Computed values

reaction Rh(CH2CHCHCH2)(Cp)* → Rh(CH2CHCHCH)(Cp)* + H* on Rh(111) precovered with 10.2 O per nm², slab cell with a surface area of 1.57 nm² by harmonic transition-state theory on rev-vdW-DF2 (remark: this method missed its lab check on clean surfaces' barriers; any barrier to entering the layer is left out; may be too fast, as any rise to the separated fragments isn't counted) -> base-10 logarithm of the reaction probability per incident gas molecule at 300 °C, if not blocked by the layer -2.4
a free-standing (010) film of 6 cation layers cut from polar orthorhombic (Pca21) Hf0.5Zr0.5O2, polar axis c, Hf and Zr in alternate planes, 2×1 cell, bare, doped with 1 Si for Hf per 53 Å² cell, dopants in the outermost cation layer by r2SCAN+rVV10 (remark: not checked against measurements) -> layer-resolved mean bond-vector change on doping, cation layer 1 from the dopant side 0.45 Å, layer-resolved mean bond-vector change on doping, cation layer 2 from the dopant side 0.23 Å, layer-resolved mean bond-vector change on doping, cation layer 3 from the dopant side 0.06 Å, layer-resolved mean bond-vector change on doping, cation layer 4 from the dopant side 0.02 Å, layer-resolved mean bond-vector change on doping, cation layer 5 from the dopant side 0.01 Å, layer-resolved mean bond-vector change on doping, cation layer 6 from the dopant side 0.00 Å
reaction Ti(CH3)Cp2* → Ti(CH3)(Cp)* + (Cp)* on Si/Ti-terminated Ti5Si3(0001) by harmonic transition-state theory on RPBE//rev-vdW-DF2 (remark: the program warned about an electronic state; an adsorbate's ring lies on the surface, and has nearly left its metal; an earlier saddle may be higher) -> decadic logarithm of the forward rate coefficient in s⁻¹ at 200 °C 7.2, decadic logarithm of the forward rate coefficient in s⁻¹ at 300 °C 8.2, decadic logarithm of the forward rate coefficient in s⁻¹ at 400 °C 8.9
bare monoclinic WO3(001), band of the antisymmetric Hf-Cl stretch of Cl bonded to Hf (one mode per cell) at the reacting site after the step HfCl4 → HfCl3* + Cl*, 1.1 nm² cell by rev-vdW-DF2 (remark: such values missed their lab check in r2SCAN+rVV10; the product may have lower forms) -> harmonic vibrational frequency 389 cm-1
the reaction NH* + O* → OH* + N* on Al/Ru-terminated RuAl(110) by rev-vdW-DF2 -> N-H bond length in the transition state (breaking bond) 1.36 Å, r(H···O) of the newly forming bond in the transition structure 1.26 Å, magnitude of the imaginary vibrational wavenumber at the saddle point, slab kept rigid 1651 cm-1, Q_ads^TS (Bader, net) -2.15 e, zero-point energy contribution to the forward activation barrier -0.15 eV
alpha-Ga2O3 [R-3c], Ca on Ga's site, in the growth that favours it most, with chemical potentials relative to the elements of -5.74 eV for Ca and -3.53 eV for Ga by r2SCAN with HSE06 band edges + a polaron self-interaction correction (remark: not checked against measurements) -> charge-state 0 formation energy (E_F at the VB maximum) 3.04 eV
Ga-V co-doped m-HfO2 (P21/c), 9.38 cat% Ga and 9.38 cat% V, zero pressure, one Hf26Ga3V3O64 SQS by r2SCAN+rVV10 -> monoclinic angle β 98.0 deg, cell volume normalised by the number of cation sites 33.79 Å³
exchange reaction TaH3F2(g) + SiH4(g) → TaH4F(g) + SiH3F(g) by transition-state theory with Eckart tunneling on ωB97M-V//ωB97X-D3(BJ) (remark: not checked against measurements) -> log10 of the reaction efficiency k/k_coll at 100 °C in the high-pressure limit -18.2, log10 of the reaction efficiency k/k_coll at 200 °C in the high-pressure limit -15.3, log10 of the reaction efficiency k/k_coll at 300 °C in the high-pressure limit -13.4, log10 of the reaction efficiency k/k_coll at 400 °C in the high-pressure limit -12.0
monoclinic HfO2, Ba–C defect pair (Ba_Hf–C_O), charge +1, spin 1/2, on the O site with 3 Hf at a mean 2.08 Å, about C1 symmetry, nucleus: O with 4 Hf at 2.09 to 2.25 Å, 2.62 Å from the atom with the most spin by HSE (remark: this charge is never the stable one) -> oxygen-17 hyperfine interaction tensor eigenvalue closest to zero -9.39 MHz, ¹⁷O HFC principal value A_ii (second largest in magnitude) -9.41 MHz, oxygen-17 hyperfine interaction tensor eigenvalue farthest from zero -18.6 MHz, core-polarization contribution to the ¹⁷O isotropic hyperfine coupling constant 2.08 MHz
cubic Ta [Im-3m], dissolved Ir by RPBE on r2SCAN geometries (remark: the same calculation in r2SCAN missed its lab check) -> activation energy for interstitial diffusion at equilibrium, referenced to the most stable site 4.46 eV
alpha-Al2O3 [R-3c], Ge on Al's site next to Hf on Al's site, charge +1, spin 1/2, about C3 symmetry, nucleus: O with 1 Ge at 1.83 Å and 3 Al at 1.88 to 2.05 Å, 1.83 Å from the atom with the most spin, mean of 3 alike by PBEsol on HSE06 geometries (remark: this charge is never the stable one) -> Fermi contact hyperfine coupling a_iso of ¹⁷O -66.9 MHz, electron–nuclear dipolar coupling constant T for ¹⁷O (A∥ = A_iso + 2T) -10.9 MHz, C_Q(¹⁷O) -3.60 MHz, ∫(ρ↑ − ρ↓) dV over the atom's Voronoi cell 0.066 electrons
polar orthorhombic (Pca21) Hf0.5Zr0.5O2 with Lu on 6.25% of the cation sites and compensating vacancies on 1.56% of the O sites, (111) film at 0% biaxial strain, one quasi-random Hf15Zr15Lu2O63 cell, uniform polarization reversal with oxygen crossing the cation planes, through Pbcm by r²SCAN (remark: not checked against measurements) -> switching barrier E_b 164.0 meV per formula unit, relative energy of the reversed state (initial state = 0, dopants not redistributed) 3.1 meV per formula unit, half the switched polarization along c 67.6 μC/cm2
pseudomorphic Al0.25Ga0.75N on GaN(0001), Ga atom (bonded to 3 N at 1.93 to 1.94 Å; 2.0 Å from the defect's centre; 1.0 Å into the GaN from the interface at the Ga face (0001) of GaN) at an N vacancy (charge +1; 1.6 Å into the GaN from the interface at the Ga face (0001) of GaN) in a stack by HSE06 ΔSCF (remark: atoms' shifts narrowly missed their lab check; one small model of the interface; the alloy is an ordered stand-in) -> Ga 2p CLS vs. the same atom with the defect absent 0.61 eV
luzonite Ga3AlAs4 [P-43m], Ag on Al's site, an ordered alloy, in the growth that favours it most, with chemical potentials relative to the elements of 0 eV for Ag and -1.25 eV for Al by r2SCAN with HSE06 band edges (remark: the defect may not keep this charge in a larger cell; not checked against measurements) -> charge-state +2 formation energy (E_F at the VB maximum) 2.57 eV
tetragonal ordered AlSb0.5As0.5 [P-4m2], Ni interstitial defect (Ni_i), chemically ordered alloy by r2SCAN+rVV10 with HSE06 band edges (remark: a lower state may be missing; such peaks were too low in GaN) -> peak emission energy E_em for electron capture at charge +1 (if radiative) 0.88 eV
gas-phase reaction CH3CH2NCH2 → CH2NCH2 + CH3 by ωB97M(2)//PBE0-D3(BJ) (remark: not checked against measurements) -> reaction enthalpy Δ_rH at T = 298 K 333.4 kJ/mol
reaction Co(CO)3(NO)(g) → Co(s) + 3 CO(g) + NO(g) by r2SCAN+rVV10//rev-vdW-DF2 (remark: this method missed its lab check, putting depositions too far uphill) -> ΔE_elec of reaction 3.62 eV, reaction free energy ΔG(T = 200 °C, p_i = 1 bar for each gas) 1.41 eV, reaction free energy ΔG(T = 300 °C, p_i = 1 bar for each gas) 1.00 eV, reaction free energy ΔG(T = 400 °C, p_i = 1 bar for each gas) 0.59 eV
polar orthorhombic (Pca21) ZrO2 with Sr on 6.25% of the cation sites and compensating vacancies on 3.12% of the O sites, (111) film at 0% biaxial strain, one quasi-random Zr30Sr2O62 cell, uniform polarization reversal through the tetragonal structure by HSE06 on r2SCAN+rVV10 geometries (remark: not checked against measurements; the tetragonal structure is distorted; the reversed state isn't stable) -> barrier for reaching the tetragonal structure 24.7 meV per formula unit
α-cristobalite SiO2(101) terminated by 4.9 non-geminal single silanol groups per nm², reaction O-Ru(C5H5)* + O3 → O-Ru(C5H5O3)* (oxidant's insertion; following O-H* + RuCp2 → O-Ru(C5H5)* + CpH; the grafted Ru is bonded to one O and one OH of the surface), in-plane supercell area 1.63 nm² by RPBE//r2SCAN+rVV10 (remark: not checked against measurements; a barrierless path may exist; a spin crossing wasn't calculated; its electronic state is in doubt; one determinant describes ozone poorly; the surface has already gained unpaired spins) -> E_a, largest rise from a local minimum to a saddle point 0.86 eV
near-interface oxygen vacancy in a-La2O3/a-SiO2, 1.2 Å into the amorphous SiO2 from interface 1, total charge 0, reaction: Si-Si + HF → Si-F + H-Si by RPBE (remark: one path at one site in one model; may include a change elsewhere in the stack; the products have a lower arrangement; not checked against measurements) -> reverse barrier 2.13 eV, total-energy change from initial to final state -0.70 eV
single hydrogen atom on an unsupported h-BN monolayer missing one boron atom by r2SCAN+rVV10 (remark: not checked against measurements; roughly relaxed, and needn't be a minimum or a saddle) -> energy at the narrowest point of the widest pore, relative to the free atom -4.74 eV
SiO2/Si0.5Ge0.5(001) strained to Si, Si atom (bonded to 1 H at 1.46 Å and 3 O at 1.62 to 1.64 Å; bonded to the added H; 2.0 Å into the amorphous SiO2 from the interface) at interstitial H (charge 0; spin moment 1 μB; 1.8 Å into the amorphous SiO2 from the interface) in a stack by HSE06 ΔSCF (remark: atoms' shifts narrowly missed their lab check; one small model of the interface; the alloy is an ordered stand-in; the mean of any spin-split line; the frozen core made Si's shifts 12% too large in test molecules) -> Si 2p CLS vs. the same atom with the defect absent 0.18 eV
one oxygen atom introduced into the amorphous Ta50C25N25 structure, 1 cell, minimum-energy site, neighbor distances d(Ta) = 1.99, 2.01, 2.21 Å, excl. ZPE by RPBE on rescaled r2SCAN geometries (remark: not checked against measurements; a most stable site has a host atom moved to another place, and a lower one may have been missed; a learned potential made the glass) -> solution energy E_s per dissolved atom at the energetically preferred site, from O2 gas (spin S = 1) -3.59 eV
initially bare Si(100), with buckled dimers (p(2×2)), after adding 13.5 F per nm², one impact of a neutral 25 eV H atom, incident along the normal, on a line that passes 0.72 Å from F 1.0 Å above the top and 1.81 Å from Si 0.2 Å below the top, slab at 0 K, depths below the host's highest atom, negative above it by r2SCAN molecular dynamics (remark: one trajectory, not a mean) -> kinetic energy of the impinging particle at a simulation time of 44.7 fs 20.89 eV
silicon nitride wet-etch step in which aqueous HF with H3PO4 breaks the Si-N bond of the model cluster Si(NH2)3-NHSiH3, associative mechanism, not the lowest pathway located, 3 additional explicit waters, preformed etchant complex at 1 mol/L by PBE0-D3(BJ)/SMD//B3LYP-D4 (remark: this method missed its lab check; the vibrations don't confirm a saddle; ωB97M-V's Si-N barriers are far below those from measured etch rates) -> Gibbs energy of activation at 25 °C taken as the largest increase from the reactants or any preceding minimum 45.8 kJ/mol
monoclinic ZrO2, Co on the Zr site (Co_Zr), charge +1, spin 2, about C1 symmetry, nucleus: O with 1 Co at 1.94 Å and 3 Zr at 2.23 to 2.35 Å, 1.94 Å from the atom with the most spin by HSE (remark: a lower, rearranged state exists; the ground state is unsure) -> atomic p spin population ρ_p (PAW sphere) 0.010 electrons
bare Mo(110) surface, band of the C-H stretch of CH3 bonded to In and Mo (the higher in wavenumber of 2 such; one mode per cell) at the reacting site after the step InMe3 → InMe2* + Me*, 1.1 nm² per periodic cell by rev-vdW-DF2 (remark: the product may have lower forms) -> mean bond length ⟨r⟩ of the stretching bonds 1.102 Å
O vacancy near the interface of HfO2/SiO2 on Si(001), a-HfO2 region, 4.6 Å from interface 3 (second interface of SiO2 with HfO2), 3-fold coordinated to Hf by HSE (remark: one site in one model) -> spin-only total magnetic moment of the supercell, charge state 0 0.00 μ_B, shortest Hf-Hf distance across the vacancy in charge state 0 3.52 Å
shorted metal-ferroelectric-metal structure of Pca2_1 Hf0.5Zr0.5O2(001) with Mo(110) as top and bottom electrodes, 8 cation planes thick, ordered alloy, bcc Mo strained to fit the film, abrupt single-domain model, polarization counted from cubic fluorite, with Zr in place of all the outermost cations at its top interface, polarized toward the top interface by r2SCAN+rVV10 (remark: not checked against measurements) -> ΔΦ_Bn (top interface, vs. stoichiometric interface) 0.68 eV
S-adsorbed ZrN(100) (θ = 7.2 S/nm², initially adsorbate-free surface), reaction S(g) → S(surface), 0.84 nm² slab cell by r2SCAN+rVV10 (remark: not checked against measurements; a rebuilt layer, which a real surface needn't reach; the slab may be too thin) -> mean energy change of the reaction on going from zero to this coverage -5.03 eV
H-terminated Ge(110) (one H per surface Ge atom), etch step (*Ge)(*GeH)GeCl2 → the surface without it + GeCl2(g) (GeCl2 leaving; once the site has reacted with 1 HCl), A_cell = 1.36 nm² by transition-state theory on rev-vdW-DF2//r2SCAN+rVV10 (remark: r2SCAN+rVV10 missed its lab check on barriers) -> barrier-crossing rate constant at 25 °C, expressed as log10(k/s⁻¹) 2.7, barrier-crossing rate constant at 250 °C, expressed as log10(k/s⁻¹) 7.7, barrier-crossing rate constant at 600 °C, expressed as log10(k/s⁻¹) 10.3
aqueous reaction in which F⁻ breaks the Ge-Ge bond of the Ge model cluster Ge(GeH3)(OH)F-GeH3, plus 3 explicit H2O, etchant conc. 1 M, proceeding associatively by ωB97M-V/SMD//B3LYP-D4 (remark: this method missed its lab check; ωB97M-V's barriers for Ge and SiGe are far above those from measured etch rates) -> gas-phase electronic contribution to ΔG‡ at 25 °C 1.2 kJ/mol, continuum solvation contribution to ΔG‡ at 25 °C 55.7 kJ/mol, ΔZPE term of the free-energy barrier ΔG‡ at 25 °C 6.0 kJ/mol, thermal enthalpy component of the free energy barrier at 25 °C -1.6 kJ/mol, −TΔ‡S (25 °C) 59.7 kJ/mol